[r2SCAN on r2SCAN+rVV10 geometries] bare, unpassivated (10-10) AlN, intact adsorbed SF6, coverage = 1.08/nm2 (remark: at best metastable, as a reacted form is lower): shift of the vacuum level by the adsorbate (relative to the adsorbate-free surface) = -0.65 eV
[r2SCAN on r2SCAN+rVV10 geometries] a-SiO2 (4.1 OH/nm²), adsorbed product of the step O-H* + O-W(NtBu)2(NMe2)* → (O)2W(NtBu)2* + HNMe2 (earlier: W(NtBu)2(NMe2)2 binds at O-H and loses NMe2 as HNMe2), coverage = 0.69/nm2 (remark: one small patch, and a learned potential made the glass; the surface is metastable, as it has a lower form; the product may have lower forms): shift of the vacuum level by the adsorbate (relative to the adsorbate-free surface) = -0.39 eV
[r2SCAN on r2SCAN+rVV10 geometries] pristine α-Al2O3(0001), reacted acetylacetone (enol) (split into C5H7O2 (on Al) and H (on O)), coverage = 0.73/nm2 (remark: other products may be lower): shift of the vacuum level by the adsorbate (relative to the adsorbate-free surface) = -0.43 eV
[r2SCAN on r2SCAN+rVV10 geometries] Ge(100)-p(2×2) (clean, buckled dimers), intact adsorbed EtOH, coverage = 0.78/nm2: shift of the vacuum level by the adsorbate (relative to the adsorbate-free surface) = -0.61 eV
[r2SCAN on r2SCAN+rVV10 geometries] OH/H-terminated Si(100)-(2×1) (one of each per dimer, all OH on the same side of the dimer row), intact adsorbed TaCl5, coverage = 0.85/nm2: shift of the vacuum level by the adsorbate (relative to the adsorbate-free surface) = 0.71 eV
[r2SCAN on r2SCAN+rVV10 geometries] (001)-oriented anatase TiO2 after surface hydroxylation (4.7 × 10¹⁴ terminal OH groups/cm²), adsorbed product of the step O-H* + TiCl4 → O-TiCl3* + HCl, coverage = 0.78/nm2 (remark: the real surface's full reconstruction is left out; the product may have lower forms): shift of the vacuum level by the adsorbate (relative to the adsorbate-free surface) = 0.29 eV
[r2SCAN on r2SCAN+rVV10 geometries] hydroxylated monoclinic HfO2(-111) surface (2.3 terminal OH/nm², 2.3 bridging OH/nm²), adsorbed product of the step O-Hf(NEtMe)3* + H2O → O-Hf(NEtMe)2(OH)* + HNEtMe (earlier: Hf(NEtMe)4 binds at O-H and loses NEtMe as HNEtMe), coverage = 0.76/nm2 (remark: the product may have lower forms): shift of the vacuum level by the adsorbate (relative to the adsorbate-free surface) = -0.60 eV
[r2SCAN on r2SCAN+rVV10 geometries] GaAs(110), with one OH on each top Ga and one H on each top As, adsorbed product of the step O-H* + SiMe3(NMe2) → O-SiMe3* + HNMe2, coverage 0.74 per nm² (remark: the surface is metastable, as it has a lower form; the product may have lower forms): shift of the vacuum level by the adsorbate (relative to the adsorbate-free surface) = -0.13 eV
[r2SCAN on r2SCAN+rVV10 geometries] Si0.5Ge0.5(100) with Si–OH and Ge–H on every dimer, alternating sides along the dimer row, adsorbed product of the step O-H* + HfCl4 → O-HfCl3* + HCl, coverage = 0.82/nm2 (remark: one random arrangement of the alloy; the product may have lower forms): shift of the vacuum level by the adsorbate (relative to the adsorbate-free surface) = 0.41 eV
[r2SCAN on r2SCAN+rVV10 geometries] a-InGaZnO4 (6.9 OH/nm²), intact adsorbed Sn(NMe2)4, coverage = 0.86/nm2 (remark: one small patch, and a learned potential made the glass; the surface is metastable, as it has a lower form; at best metastable, as a reacted form is lower): shift of the vacuum level by the adsorbate (relative to the adsorbate-free surface) = -0.84 eV
[r2SCAN on r2SCAN+rVV10 geometries] bare β-Si3N4(0001), intact adsorbed H2S, coverage 0.67 per nm² (remark: the surface is metastable, as it has a lower form; at best metastable, as a reacted form is lower): shift of the vacuum level by the adsorbate (relative to the adsorbate-free surface) = -0.69 eV
[r2SCAN on r2SCAN+rVV10 geometries] hydroxylated monoclinic ZrO2(-111) surface (4.5 bridging OH/nm²), reacted acetic acid (split into C2H3O2 (on Zr) and H (on O)), coverage = 0.75/nm2 (remark: other products may be lower): shift of the vacuum level by the adsorbate (relative to the adsorbate-free surface) = 0.00 eV
[r2SCAN on r2SCAN+rVV10 geometries] hydroxylated wurtzite ZnO(0001), with 5.6 bridging OH per nm², adsorbed product of the step O-H* + HfCl4 → O-HfCl3* + HCl, coverage 0.92 per nm² (remark: the slab has an unscreened polarization field; the product may have lower forms): shift of the vacuum level by the adsorbate (relative to the adsorbate-free surface) = 2.44 eV
[r2SCAN on r2SCAN+rVV10 geometries] hydroxylated hexagonal La2O3(0001), with 10.0 OH per nm², adsorbed product of the step O-H* + O-Hf(NEtMe)3* → (O)2Hf(NEtMe)2* + HNEtMe (earlier: Hf(NEtMe)4 binds at O-H and loses NEtMe as HNEtMe), coverage 0.83 per nm² (remark: one of several forms of this termination; the surface is metastable, as it has a lower form; the product may have lower forms): shift of the vacuum level by the adsorbate (relative to the adsorbate-free surface) = 0.67 eV
[r2SCAN on r2SCAN+rVV10 geometries] bare, unpassivated (110) InP, intact adsorbed HfCl4, coverage = 0.68/nm2: shift of the vacuum level by the adsorbate (relative to the adsorbate-free surface) = 0.46 eV
[r2SCAN on r2SCAN+rVV10 geometries] bare, unpassivated (100) MgO, intact adsorbed GaMe3, coverage = 0.71/nm2: shift of the vacuum level by the adsorbate (relative to the adsorbate-free surface) = 0.35 eV